Relaxed structures from a DFT study of a free-standing (201) film of 8 cation layers cut from antipolar orthorhombic (Pbca) HfO2; indexed on a 10.0 × 5.2 × 5.0 Å cell, with 6 H2O taken up on each face per 74 Å² cell

They can include metastable forms, forms that only their symmetry keeps from distorting, and reference structures, such as a clean host or a free molecule. Many lattices were held, and may come from another functional. Learned potentials proposed many of the starting structures, and made any amorphous part.

A film (24 H, 32 Hf and 76 O atoms), relaxed in r2SCAN+rVV10:
132
Lattice="5.2154 0 0 0 14.1844 0 0 0 32.1" pbc="T T F"
H 4.612 8.307 6.983
H 1.808 0.747 7.344
H 2.125 7.164 7.34
O 4.875 9.186 7.285
H 2.914 9.914 7.272
H 1.323 9.831 7.438
O 2.138 10.335 7.682
O 2.287 0.086 7.845
H 3.186 5.357 8.026
O 2.818 6.981 7.979
H 2.993 12.539 8.159
O 3.438 4.426 8.281
H 4.615 9.159 8.256
H 4.438 4.344 8.363
H 0.335 2.976 8.605
O 0.708 3.862 8.729
O 3.351 12.369 9.048
H 5.199 12.079 9.068
H 4.986 6.206 9.264
O 3.79 2.052 9.674
O 3.85 9.184 9.666
O 0.69 11.872 9.702
Hf 2.792 0.263 9.785
Hf 2.363 3.524 9.944
O 1.252 8.894 9.909
Hf 2.429 10.673 9.921
Hf 2.624 7.435 9.994
O 1.354 1.693 10.083
O 4.57 6.478 10.089
O 1.88 5.619 10.478
O 4.545 14.157 10.915
Hf 5.027 1.973 11.432
O 3.986 3.91 11.399
Hf 5.044 9.138 11.443
O 3.858 11.013 11.424
O 1.97 13.584 11.474
Hf 0.216 5.42 11.737
Hf 0.196 12.528 11.711
O 1.261 3.562 11.786
O 1.373 10.632 11.764
O 3.323 8.034 11.869
O 0.751 7.467 12.258
O 3.266 1.811 12.659
O 0.645 1.216 13.202
O 3.859 5.685 13.208
Hf 2.819 3.778 13.295
Hf 2.814 10.919 13.334
O 3.977 12.771 13.257
Hf 2.423 0.127 13.436
O 1.36 5.37 13.542
Hf 2.431 7.246 13.523
O 4.591 9.817 13.525
O 1.257 12.421 13.576
O 1.97 9.253 14.154
O 4.574 3.601 14.421
O 3.851 0.383 15.019
O 1.957 3.027 14.978
O 3.98 7.474 14.997
Hf 5.03 5.591 15.087
Hf 5.036 12.724 15.123
Hf 0.185 1.897 15.192
Hf 0.178 9.056 15.226
O 1.367 0.051 15.325
O 1.241 7.163 15.328
O 3.271 11.58 15.334
O 0.642 11.033 15.931
O 3.249 5.384 16.168
O 3.974 2.182 16.774
O 0.663 4.837 16.765
O 3.849 9.254 16.772
Hf 2.793 0.335 16.908
Hf 2.786 7.361 16.873
Hf 2.428 3.693 16.976
Hf 2.422 10.826 17.012
O 1.243 1.849 17.08
O 1.373 8.943 17.103
O 4.565 13.389 17.121
O 1.967 12.815 17.678
O 4.578 7.164 17.945
O 3.864 3.996 18.523
O 1.983 6.599 18.574
Hf 5.039 9.171 18.577
O 3.968 11.047 18.557
Hf 5.031 2.105 18.663
O 1.369 3.645 18.842
Hf 0.206 5.498 18.765
Hf 0.211 12.639 18.804
O 3.253 1.016 18.897
O 1.251 10.732 18.891
O 0.658 0.422 19.44
O 3.356 8.95 19.838
O 0.714 8.383 20.231
O 3.98 5.784 20.335
O 3.869 12.854 20.313
Hf 2.803 3.888 20.387
Hf 2.823 10.997 20.363
O 4.577 2.833 20.626
Hf 2.42 0.259 20.667
O 1.25 5.403 20.675
Hf 2.436 7.279 20.656
O 1.378 12.506 20.7
O 1.937 2.259 21.185
O 4.488 10.796 21.62
O 3.962 0.538 22.017
O 1.963 9.939 22.011
Hf 0.018 8.981 22.108
Hf 5.036 5.743 22.178
O 3.86 7.523 22.189
Hf 4.971 12.892 22.155
Hf 0.185 1.969 22.314
O 1.183 0.18 22.425
O 3.297 4.544 22.397
O 1.243 7.231 22.433
H 2.38 10.211 22.836
O 0.744 4.048 23.05
H 2.59 4.337 23.031
O 3.315 12.553 23.369
H 2.943 13.44 23.493
H 1.83 12.072 23.736
H 2.006 7.252 23.842
O 0.83 11.992 23.82
H 0.386 3.878 23.94
O 0.213 9.435 24.123
H 0.578 11.061 24.075
O 4.897 2.146 24.254
O 4.745 6.08 24.416
H 3.929 6.582 24.661
H 4.418 1.485 24.755
H 0.306 6.5 24.827
O 2.266 7.224 24.814
H 4.736 9.251 24.762
H 2.005 8.102 25.117

A film (24 H, 32 Hf and 76 O atoms), relaxed in r2SCAN+rVV10:
132
Lattice="5.2154 0 0 0 14.1844 0 0 0 32" pbc="T T F"
H 2.77 10.024 7.018
O 0.016 8.644 7.247
H 1.655 0.736 7.295
H 3.039 7.406 7.29
H 0.63 7.905 7.414
H 1.25 9.742 7.368
O 2.03 10.359 7.537
O 2.216 0.081 7.713
H 1.208 4.84 7.803
H 3.291 5.185 7.841
O 2.436 6.972 7.905
H 2.95 12.563 8.009
H 4.809 8.803 8.131
O 0.961 3.98 8.176
H 5.156 4.001 8.196
O 3.648 4.425 8.33
H 0.015 12.117 8.913
O 3.343 12.378 8.882
H 4.34 5.703 9.287
O 3.81 9.142 9.504
Hf 2.774 0.268 9.636
O 3.811 2.018 9.554
O 0.694 11.889 9.567
Hf 2.449 3.513 9.789
O 1.221 8.945 9.778
Hf 2.432 10.669 9.758
O 1.342 1.757 9.862
Hf 2.538 7.42 9.924
O 4.472 6.406 9.969
O 1.846 5.558 10.304
O 4.544 14.145 10.766
O 4.001 3.888 11.243
Hf 5.054 1.949 11.278
Hf 5.027 9.165 11.277
O 3.862 11.018 11.264
O 1.954 13.63 11.333
O 1.27 3.55 11.632
Hf 0.214 5.417 11.588
O 1.381 10.654 11.62
Hf 0.2 12.53 11.57
O 3.339 8.063 11.759
O 0.806 7.456 12.003
O 3.275 1.811 12.521
O 0.648 1.217 13.069
Hf 2.812 3.772 13.147
O 3.85 5.683 13.061
O 3.974 12.771 13.112
Hf 2.813 10.919 13.187
Hf 2.427 0.133 13.3
O 1.35 5.38 13.397
Hf 2.431 7.249 13.383
O 4.596 9.831 13.384
O 1.261 12.429 13.435
O 1.961 9.254 14.007
O 4.57 3.605 14.28
O 1.955 3.036 14.835
O 3.978 7.479 14.849
O 3.854 0.385 14.882
Hf 5.024 5.591 14.944
Hf 5.035 12.728 14.979
Hf 0.183 1.902 15.051
Hf 0.173 9.066 15.087
O 1.367 0.054 15.19
O 1.234 7.17 15.181
O 3.27 11.581 15.193
O 0.641 11.039 15.793
O 3.245 5.391 16.028
O 3.971 2.186 16.634
O 0.66 4.843 16.623
O 3.845 9.258 16.632
Hf 2.782 7.366 16.732
Hf 2.792 0.338 16.769
Hf 2.426 3.698 16.835
O 1.242 1.856 16.939
Hf 2.421 10.832 16.872
O 1.369 8.948 16.961
O 4.563 13.39 16.981
O 1.966 12.82 17.542
O 4.573 7.169 17.803
O 3.861 4.001 18.382
O 1.979 6.606 18.433
Hf 5.036 9.174 18.437
O 3.965 11.05 18.419
Hf 5.029 2.11 18.523
Hf 0.203 5.503 18.624
O 1.367 3.652 18.701
Hf 0.208 12.643 18.664
O 3.251 1.021 18.758
O 1.248 10.736 18.753
O 0.657 0.426 19.299
O 3.354 8.954 19.701
O 0.71 8.386 20.092
Hf 2.8 3.893 20.247
O 3.977 5.789 20.195
Hf 2.82 11.001 20.223
O 3.867 12.859 20.175
Hf 2.417 0.264 20.528
O 4.575 2.838 20.486
O 1.247 5.409 20.535
Hf 2.432 7.284 20.518
O 1.376 12.511 20.563
O 1.934 2.264 21.044
O 4.482 10.802 21.486
O 3.959 0.544 21.878
O 1.958 9.942 21.871
Hf 5.032 5.748 22.038
Hf 0.013 8.985 21.969
Hf 4.968 12.897 22.017
O 3.855 7.527 22.051
Hf 0.182 1.974 22.175
O 1.18 0.186 22.286
O 3.294 4.547 22.257
O 1.238 7.236 22.295
H 2.375 10.212 22.696
O 0.741 4.054 22.912
H 2.585 4.343 22.889
O 3.318 12.563 23.241
H 2.946 13.451 23.364
H 1.834 12.079 23.597
H 1.999 7.256 23.707
O 0.833 11.995 23.676
H 0.385 3.884 23.802
H 0.582 11.066 23.934
O 0.209 9.439 23.983
O 4.902 2.149 24.118
O 4.739 6.083 24.278
H 3.923 6.584 24.523
H 4.428 1.488 24.623
H 4.733 9.26 24.625
H 0.3 6.504 24.69
O 2.257 7.226 24.679
H 1.997 8.105 24.982

A film (24 H, 32 Hf and 76 O atoms), relaxed in r2SCAN+rVV10:
132
Lattice="5.2154 0 0 0 14.1844 0 0 0 32.1" pbc="T T F"
H 4.526 8.253 7.003
H 1.898 0.783 7.317
O 4.856 9.11 7.304
H 2.927 9.872 7.305
H 1.871 7.3 7.501
H 1.345 9.812 7.454
O 2.151 10.333 7.677
O 2.347 0.116 7.838
H 3.109 5.277 7.988
O 2.654 7.105 8.025
H 3.028 12.547 8.147
H 5.107 4.143 8.307
H 4.611 9.089 8.274
O 3.508 4.489 8.407
O 0.698 3.575 8.498
H 0.265 2.713 8.66
O 3.37 12.377 9.043
H 5.194 12.094 9.085
H 4.327 5.748 9.381
O 3.856 2.039 9.664
O 3.814 9.171 9.699
O 0.707 11.912 9.703
Hf 2.822 0.263 9.784
Hf 2.454 3.538 9.911
O 1.215 8.958 9.896
Hf 2.431 10.684 9.913
Hf 2.529 7.436 10.046
O 1.399 1.71 10.072
O 4.445 6.409 10.102
O 1.806 5.556 10.385
O 4.569 14.162 10.923
Hf 5.066 1.964 11.445
O 3.991 3.896 11.375
Hf 5.031 9.168 11.425
O 3.871 11.035 11.422
O 1.991 13.597 11.48
Hf 0.212 5.425 11.707
Hf 0.218 12.533 11.72
O 1.271 3.564 11.769
O 1.386 10.652 11.769
O 3.348 8.056 11.902
O 0.821 7.453 12.119
O 3.288 1.814 12.661
O 0.666 1.218 13.21
O 3.854 5.684 13.199
Hf 2.815 3.781 13.284
Hf 2.825 10.922 13.335
O 3.994 12.775 13.265
Hf 2.445 0.129 13.441
O 1.353 5.389 13.526
Hf 2.439 7.252 13.52
O 4.602 9.829 13.533
O 1.275 12.43 13.586
O 1.965 9.255 14.148
O 4.579 3.604 14.41
O 3.867 0.387 15.025
O 1.963 3.043 14.972
O 3.987 7.481 14.988
Hf 5.035 5.591 15.077
Hf 5.048 12.728 15.128
Hf 0.195 1.906 15.192
Hf 0.182 9.068 15.234
O 1.379 0.057 15.331
O 1.241 7.173 15.322
O 3.278 11.584 15.342
O 0.648 11.039 15.941
O 3.256 5.392 16.16
O 3.986 2.19 16.769
O 0.67 4.847 16.759
O 3.848 9.259 16.779
Hf 2.803 0.34 16.908
Hf 2.789 7.363 16.867
Hf 2.44 3.703 16.972
Hf 2.428 10.84 17.024
O 1.258 1.859 17.076
O 1.379 8.95 17.114
O 4.57 13.388 17.128
O 1.971 12.827 17.69
O 4.573 7.176 17.953
O 3.881 4.002 18.515
O 1.994 6.601 18.568
Hf 5.046 9.179 18.581
O 3.96 11.043 18.575
Hf 5.052 2.117 18.66
O 1.385 3.656 18.835
Hf 0.216 5.508 18.766
Hf 0.207 12.65 18.817
O 3.273 1.028 18.89
O 1.246 10.747 18.902
O 0.68 0.432 19.44
O 3.427 8.978 19.979
O 0.739 8.375 20.199
O 3.993 5.78 20.331
O 3.878 12.867 20.332
Hf 2.825 3.898 20.381
Hf 2.819 11.005 20.394
O 4.598 2.833 20.621
Hf 2.457 0.283 20.656
O 1.262 5.395 20.679
Hf 2.423 7.263 20.675
O 1.383 12.535 20.726
O 1.961 2.269 21.178
O 4.414 10.875 21.715
O 4.005 0.537 22.03
O 1.838 10.022 22
Hf 5.137 8.994 22.057
Hf 5.037 5.747 22.188
O 3.822 7.474 22.204
Hf 5.061 12.892 22.19
Hf 0.213 1.983 22.317
O 1.247 0.207 22.436
O 3.314 4.519 22.398
O 1.206 7.259 22.402
H 1.718 10.684 22.719
H 2.585 4.337 23.015
O 0.763 4.054 23.057
H 2.874 13.717 23.441
O 3.305 12.854 23.602
O 0.901 11.942 23.693
H 2.003 7.34 23.828
H 2.497 12.287 23.793
H 0.418 3.884 23.952
O 0.047 9.327 24.078
H 0.502 11.154 24.113
O 4.95 2.134 24.262
O 4.759 6.098 24.423
H 3.952 6.619 24.647
H 4.479 9.133 24.602
H 4.488 1.473 24.779
H 0.319 6.557 24.797
O 2.247 7.32 24.797
H 1.916 8.177 25.097

A film (24 H, 32 Hf and 76 O atoms), relaxed in r2SCAN+rVV10:
132
Lattice="5.2154 0 0 0 14.1844 0 0 0 31.6" pbc="T T F"
H 1.699 11.22 6.979
H 1.914 0.721 7.052
H 3.114 7.495 7.126
O 0.085 8.601 7.107
H 0.718 7.884 7.29
H 1.205 9.742 7.259
O 1.945 10.412 7.443
O 2.298 0.022 7.583
H 3.074 5.359 7.75
O 2.582 6.993 7.756
H 3.129 12.606 7.897
O 3.365 4.438 8.001
H 4.844 8.777 7.968
H 4.363 4.381 8.072
H 0.252 2.999 8.409
O 0.646 3.877 8.528
O 3.4 12.357 8.797
H 5.16 12.08 8.89
H 4.934 6.142 9.015
O 3.765 2.046 9.414
O 3.831 9.166 9.381
Hf 2.777 0.257 9.544
O 0.725 11.957 9.463
Hf 2.427 10.666 9.649
Hf 2.335 3.522 9.692
O 1.244 8.922 9.666
O 1.333 1.684 9.822
O 4.559 6.477 9.837
Hf 2.6 7.433 9.762
O 1.874 5.606 10.226
O 4.524 14.163 10.676
O 3.968 3.907 11.144
Hf 5.01 1.972 11.184
Hf 5.033 9.149 11.175
O 3.867 11.017 11.154
O 1.966 13.599 11.239
O 1.246 3.556 11.538
Hf 0.204 5.418 11.479
O 1.377 10.646 11.507
Hf 0.199 12.536 11.472
O 3.328 8.047 11.624
O 0.761 7.47 11.977
O 3.256 1.816 12.415
O 0.634 1.217 12.953
Hf 2.809 3.786 13.042
O 3.851 5.692 12.952
O 3.969 12.772 13.01
Hf 2.813 10.921 13.076
Hf 2.417 0.132 13.196
O 1.349 5.378 13.286
Hf 2.424 7.254 13.269
O 4.589 9.826 13.27
O 1.253 12.423 13.334
O 1.963 9.259 13.901
O 4.564 3.608 14.169
O 1.947 3.035 14.725
O 3.974 7.481 14.745
O 3.844 0.385 14.773
Hf 5.023 5.597 14.835
Hf 0.176 1.904 14.939
Hf 5.027 12.725 14.878
Hf 0.172 9.063 14.975
O 1.357 0.056 15.079
O 1.235 7.17 15.073
O 3.265 11.577 15.085
O 0.634 11.036 15.688
O 3.241 5.39 15.912
O 3.965 2.186 16.52
O 0.657 4.849 16.514
O 3.843 9.256 16.526
Hf 2.78 7.363 16.624
Hf 2.784 0.339 16.661
Hf 2.42 3.701 16.722
O 1.237 1.857 16.826
Hf 2.416 10.829 16.764
O 1.367 8.945 16.854
O 4.555 13.392 16.874
O 1.958 12.818 17.43
O 4.571 7.167 17.697
O 3.861 4.004 18.265
O 1.982 6.601 18.329
Hf 5.033 9.173 18.33
O 3.959 11.05 18.313
Hf 5.025 2.11 18.404
Hf 0.206 5.506 18.523
O 3.243 1.025 18.647
O 1.362 3.655 18.589
O 1.245 10.735 18.648
Hf 0.203 12.641 18.557
O 0.65 0.426 19.184
O 3.37 8.957 19.621
O 0.721 8.379 19.975
Hf 2.808 3.891 20.127
O 3.986 5.781 20.092
Hf 2.813 11.009 20.12
O 3.855 12.871 20.062
Hf 2.404 0.27 20.416
O 4.575 2.828 20.36
O 1.261 5.409 20.445
Hf 2.427 7.278 20.423
O 1.363 12.519 20.456
O 1.918 2.264 20.923
O 4.483 10.821 21.374
O 3.942 0.559 21.778
Hf 5.21 8.994 21.837
O 1.953 9.95 21.761
Hf 5.036 5.761 21.949
O 3.854 7.505 21.932
Hf 4.944 12.906 21.908
Hf 0.171 1.986 22.055
O 3.336 4.469 22.136
O 1.159 0.197 22.185
O 1.225 7.261 22.218
H 2.329 10.283 22.584
H 2.554 4.347 22.709
O 0.795 4.071 22.801
O 3.257 12.551 23.073
H 2.863 13.43 23.192
H 1.758 12.046 23.527
H 2.239 7.65 23.629
O 0.76 11.989 23.598
H 0.526 3.821 23.702
O 5.194 9.433 23.843
H 0.47 11.068 23.849
O 4.915 2.22 24.018
O 4.556 6.017 24.155
H 3.816 6.686 24.339
H 3.327 8.543 24.307
O 2.695 7.826 24.49
H 0.51 8.93 24.472
H 4.534 1.521 24.551
H 4.313 5.209 24.621

A film (24 H, 32 Hf and 76 O atoms), relaxed in r2SCAN+rVV10:
132
Lattice="5.2154 0 0 0 14.1844 0 0 0 31.7" pbc="T T F"
H 1.709 11.228 7.02
H 1.926 0.73 7.093
O 0.095 8.609 7.144
H 3.126 7.501 7.161
H 0.727 7.891 7.326
H 1.216 9.749 7.297
O 1.955 10.419 7.481
O 2.308 0.03 7.624
H 3.086 5.364 7.787
O 2.594 6.999 7.791
H 3.139 12.615 7.937
O 3.376 4.444 8.04
H 4.854 8.784 8.005
H 4.375 4.387 8.111
H 0.264 3.006 8.452
O 0.659 3.885 8.569
O 3.41 12.364 8.837
H 5.171 12.087 8.929
H 4.948 6.144 9.054
O 3.843 9.174 9.418
O 3.778 2.053 9.454
O 0.735 11.963 9.502
Hf 2.789 0.265 9.585
Hf 2.348 3.529 9.733
O 1.257 8.927 9.706
Hf 2.437 10.673 9.688
Hf 2.614 7.438 9.797
O 1.346 1.692 9.864
O 4.572 6.482 9.875
O 1.887 5.614 10.266
O 4.536 14.171 10.715
Hf 5.022 1.98 11.226
O 3.981 3.913 11.184
Hf 5.044 9.155 11.213
O 3.878 11.025 11.193
O 1.977 13.607 11.279
Hf 0.215 5.424 11.519
O 1.388 10.653 11.546
Hf 0.21 12.544 11.51
O 1.259 3.564 11.579
O 3.34 8.05 11.66
O 0.771 7.477 12.019
O 3.267 1.823 12.454
O 0.646 1.227 12.996
O 3.864 5.694 12.993
O 3.98 12.782 13.048
Hf 2.821 3.79 13.087
Hf 2.823 10.93 13.114
Hf 2.427 0.141 13.237
O 1.363 5.382 13.325
Hf 2.437 7.258 13.304
O 4.598 9.833 13.306
O 1.263 12.432 13.373
O 1.975 9.264 13.936
O 4.58 3.611 14.208
O 3.855 0.396 14.816
O 1.964 3.042 14.775
O 3.99 7.482 14.78
Hf 5.04 5.596 14.877
Hf 5.037 12.737 14.915
Hf 0.191 1.913 14.99
Hf 0.184 9.069 15.006
O 1.368 0.067 15.122
O 1.247 7.174 15.11
O 3.272 11.593 15.121
O 0.638 11.043 15.721
O 3.26 5.389 15.955
O 3.987 2.195 16.572
O 0.669 4.846 16.561
O 3.843 9.266 16.552
Hf 2.797 0.353 16.703
Hf 2.79 7.364 16.651
Hf 2.44 3.705 16.779
Hf 2.422 10.851 16.801
O 1.255 1.866 16.878
O 1.379 8.957 16.889
O 4.562 13.395 16.916
O 1.963 12.837 17.466
O 4.566 7.183 17.749
O 3.888 3.993 18.33
O 1.995 6.596 18.34
Hf 5.045 9.199 18.337
O 3.947 11.05 18.357
Hf 5.053 2.12 18.474
O 1.39 3.654 18.648
Hf 0.22 5.515 18.566
Hf 0.204 12.662 18.601
O 3.269 1.036 18.695
O 1.241 10.763 18.675
O 0.686 0.434 19.23
O 3.494 9.003 19.836
O 0.775 8.406 19.917
O 3.988 5.767 20.137
O 3.871 12.873 20.118
Hf 2.837 3.896 20.191
Hf 2.808 11.02 20.183
Hf 2.453 0.296 20.466
O 4.602 2.805 20.463
O 1.282 5.409 20.468
Hf 2.406 7.271 20.468
O 1.373 12.54 20.509
O 1.958 2.276 21.014
O 4.358 10.901 21.559
Hf 5.08 8.987 21.742
O 1.773 10.045 21.746
O 4.014 0.527 21.835
Hf 5.041 5.796 21.982
O 3.775 7.461 21.982
Hf 5.044 12.886 21.97
O 1.157 7.32 22.119
O 1.23 0.181 22.228
Hf 0.229 2.001 22.195
O 3.276 4.524 22.258
H 1.671 10.679 22.489
O 0.686 4.091 22.824
H 1.656 4.258 22.782
H 3.499 3.774 22.869
H 2.948 13.739 23.25
O 3.324 12.859 23.444
O 0.912 11.949 23.497
H 2.487 12.316 23.585
O 4.034 2.425 23.732
O 5.068 9.136 23.822
H 0.525 11.182 23.947
H 2.524 2.114 24.012
O 1.534 1.938 24.166
O 4.894 6.416 24.19
H 4.974 7.418 24.162
H 4.214 9.413 24.172
H 4.464 2.906 24.447
H 1.504 1.019 24.455
H 0.448 6.107 24.68

A film (24 H, 32 Hf and 76 O atoms), relaxed in r2SCAN+rVV10:
132
Lattice="5.2154 0 0 0 14.1844 0 0 0 31.4" pbc="T T F"
H 1.933 0.725 7.049
H 1.709 11.223 6.983
H 3.128 7.501 7.122
O 0.095 8.605 7.115
H 0.728 7.888 7.295
H 1.214 9.744 7.265
O 1.954 10.415 7.447
O 2.317 0.027 7.582
H 3.089 5.362 7.746
O 2.596 6.999 7.751
H 3.14 12.611 7.901
O 3.379 4.443 7.999
H 4.855 8.78 7.976
H 4.377 4.386 8.07
H 0.267 3.005 8.41
O 0.661 3.884 8.526
O 3.411 12.361 8.801
H 5.171 12.083 8.891
H 4.95 6.141 9.016
O 3.779 2.052 9.415
O 3.845 9.172 9.381
Hf 2.79 0.263 9.545
O 0.736 11.961 9.464
Hf 2.349 3.527 9.692
O 1.259 8.924 9.67
Hf 2.438 10.67 9.651
O 1.346 1.691 9.82
O 4.574 6.48 9.836
Hf 2.616 7.436 9.757
O 1.888 5.612 10.227
O 4.538 14.169 10.675
O 3.983 3.911 11.144
Hf 5.025 1.978 11.186
Hf 5.045 9.152 11.176
O 3.879 11.022 11.155
O 1.978 13.606 11.24
O 1.261 3.561 11.538
Hf 0.217 5.421 11.48
O 1.389 10.651 11.509
Hf 0.211 12.542 11.471
O 3.341 8.048 11.621
O 0.77 7.474 11.983
O 3.269 1.821 12.414
O 0.648 1.226 12.957
Hf 2.822 3.786 13.047
O 3.865 5.691 12.954
O 3.982 12.78 13.009
Hf 2.824 10.928 13.075
Hf 2.428 0.14 13.198
O 1.364 5.379 13.286
Hf 2.438 7.254 13.265
O 4.599 9.831 13.268
O 1.265 12.431 13.334
O 1.976 9.262 13.898
O 4.582 3.609 14.168
O 1.965 3.04 14.736
O 3.991 7.479 14.74
O 3.857 0.395 14.776
Hf 5.04 5.593 14.838
Hf 5.039 12.735 14.875
Hf 0.193 1.912 14.951
Hf 0.185 9.066 14.967
O 1.37 0.065 15.083
O 1.248 7.17 15.07
O 3.273 11.591 15.082
O 0.64 11.041 15.68
O 3.26 5.386 15.917
O 3.988 2.194 16.533
O 0.67 4.843 16.522
O 3.845 9.263 16.513
Hf 2.79 7.363 16.611
Hf 2.799 0.35 16.663
Hf 2.441 3.702 16.741
O 1.256 1.864 16.84
O 1.379 8.954 16.848
Hf 2.423 10.847 16.76
O 4.565 13.394 16.874
O 1.966 12.833 17.426
O 4.568 7.179 17.707
O 3.886 3.992 18.293
O 1.995 6.598 18.302
Hf 5.043 9.195 18.299
O 3.951 11.051 18.312
Hf 5.053 2.119 18.436
Hf 0.221 5.514 18.526
O 1.391 3.654 18.611
O 1.241 10.758 18.634
Hf 0.206 12.66 18.559
O 3.272 1.032 18.653
O 0.687 0.432 19.189
O 3.476 9.001 19.77
O 0.761 8.397 19.89
O 3.992 5.765 20.102
Hf 2.809 11.016 20.135
O 3.873 12.869 20.076
Hf 2.836 3.897 20.156
Hf 2.455 0.291 20.423
O 4.598 2.804 20.423
O 1.288 5.415 20.427
Hf 2.402 7.273 20.427
O 1.374 12.535 20.464
O 1.962 2.271 20.97
O 4.36 10.894 21.513
Hf 5.085 8.989 21.717
O 1.781 10.038 21.703
O 4.014 0.521 21.793
Hf 5.048 5.794 21.941
O 3.772 7.472 21.926
Hf 5.047 12.882 21.926
O 1.155 7.312 22.107
O 1.231 0.175 22.183
Hf 0.231 1.994 22.151
O 3.276 4.536 22.24
H 1.684 10.673 22.446
O 0.677 4.072 22.749
H 3.506 3.773 22.834
H 1.644 4.246 22.761
H 2.961 13.736 23.211
O 3.329 12.852 23.401
O 0.92 11.946 23.45
H 2.485 12.315 23.538
O 4.036 2.422 23.688
O 5.087 9.153 23.791
H 0.541 11.176 23.904
H 2.527 2.111 23.968
O 1.535 1.936 24.117
H 4.996 7.403 24.13
O 4.819 6.418 24.152
H 4.248 9.457 24.155
H 1.504 1.02 24.417
H 4.475 2.899 24.402
H 3.888 6.348 24.395

A film (24 H, 32 Hf and 76 O atoms), relaxed in r2SCAN+rVV10:
132
Lattice="5.2154 0 0 0 14.1844 0 0 0 31.7" pbc="T T F"
H 2.798 9.968 7.015
H 1.913 0.789 7.113
O 0.014 8.682 7.187
H 3.179 7.488 7.258
H 0.646 7.949 7.31
H 1.263 9.779 7.314
O 2.058 10.373 7.484
O 2.345 0.113 7.637
H 3.032 5.252 7.782
O 2.496 7.118 7.829
H 3.013 12.559 7.949
H 5.142 4.163 8.074
H 4.837 8.818 8.086
O 3.478 4.492 8.201
O 0.687 3.561 8.302
H 0.204 2.728 8.48
O 3.369 12.375 8.837
H 5.204 12.099 8.883
H 4.306 5.739 9.18
O 3.856 2.038 9.459
O 3.81 9.16 9.461
O 0.71 11.916 9.508
Hf 2.821 0.261 9.584
Hf 2.448 3.533 9.711
O 1.213 8.963 9.723
Hf 2.434 10.678 9.709
Hf 2.524 7.43 9.844
O 1.399 1.706 9.879
O 4.44 6.402 9.898
O 1.796 5.554 10.175
O 4.567 14.162 10.724
Hf 5.062 1.962 11.247
O 3.985 3.895 11.173
Hf 5.022 9.169 11.221
O 3.871 11.029 11.215
O 1.99 13.597 11.282
Hf 0.205 5.425 11.506
Hf 0.219 12.532 11.52
O 1.265 3.566 11.568
O 1.384 10.656 11.572
O 3.336 8.059 11.693
O 0.806 7.452 11.928
O 3.284 1.814 12.46
O 0.662 1.218 13.011
O 3.848 5.685 12.996
Hf 2.809 3.781 13.084
Hf 2.82 10.922 13.134
O 3.99 12.771 13.063
Hf 2.442 0.128 13.242
O 1.349 5.388 13.326
Hf 2.432 7.254 13.317
O 4.596 9.827 13.331
O 1.272 12.431 13.388
O 1.961 9.255 13.948
O 4.575 3.604 14.209
O 3.863 0.386 14.824
O 1.959 3.043 14.772
O 3.981 7.481 14.787
Hf 5.031 5.591 14.876
Hf 5.044 12.727 14.928
Hf 0.191 1.907 14.993
Hf 0.177 9.067 15.033
O 1.374 0.058 15.132
O 1.236 7.173 15.12
O 3.274 11.583 15.143
O 0.644 11.038 15.741
O 3.252 5.392 15.959
O 3.982 2.188 16.568
O 0.666 4.847 16.557
O 3.844 9.257 16.58
Hf 2.799 0.339 16.707
Hf 2.785 7.363 16.667
Hf 2.436 3.703 16.772
Hf 2.423 10.839 16.824
O 1.255 1.86 16.877
O 1.374 8.949 16.914
O 4.566 13.387 16.928
O 1.967 12.826 17.491
O 4.569 7.175 17.752
O 3.879 3.999 18.312
O 1.988 6.602 18.369
Hf 5.04 9.176 18.383
O 3.957 11.042 18.374
Hf 5.049 2.118 18.458
O 1.382 3.659 18.637
Hf 0.212 5.508 18.567
Hf 0.202 12.65 18.616
O 3.27 1.028 18.689
O 1.241 10.745 18.704
O 0.676 0.432 19.239
O 3.415 8.979 19.773
O 0.729 8.371 20.007
O 3.992 5.774 20.128
O 3.873 12.865 20.131
Hf 2.826 3.898 20.18
Hf 2.813 11.005 20.193
O 4.598 2.833 20.418
Hf 2.455 0.283 20.453
O 1.263 5.402 20.485
Hf 2.415 7.261 20.479
O 1.377 12.535 20.527
O 1.959 2.268 20.977
O 4.403 10.876 21.525
O 4.007 0.54 21.821
O 1.832 10.029 21.801
Hf 5.132 9 21.856
Hf 5.042 5.753 21.991
O 3.821 7.467 21.978
Hf 5.055 12.897 21.989
Hf 0.214 1.985 22.116
O 1.249 0.207 22.241
O 3.317 4.515 22.192
O 1.203 7.271 22.239
H 1.699 10.692 22.52
H 2.597 4.331 22.818
O 0.761 4.055 22.863
H 2.812 13.703 23.219
O 3.294 12.869 23.398
O 0.87 11.939 23.499
H 2.231 7.613 23.613
H 2.534 12.268 23.626
H 0.406 3.871 23.752
O 5.104 9.313 23.87
H 0.424 11.179 23.918
O 4.953 2.132 24.063
O 4.667 6.058 24.217
H 3.872 6.653 24.386
H 3.255 8.483 24.389
H 0.572 8.943 24.441
O 2.623 7.751 24.513
H 4.529 1.452 24.588
H 0.192 6.463 24.685
